LAK predicts that tetragonal IrMn (P4/mmm, tetragonal) has a density of electronic states g(E) within roughly 0.2 eV on either side of the Fermi level of 0.706 states/eV per atom, a Fermi-surface average of v_F of 5.389 10⁵ m/s and a spin polarization near E_F of 19.46 %.
DFT-PBEsol predicts that orthorhombic IrPtGe2 (Pmn21, orthorhombic) has a density of electronic states g(E) within roughly 0.2 eV on either side of the Fermi level of 0.150 states/eV per atom.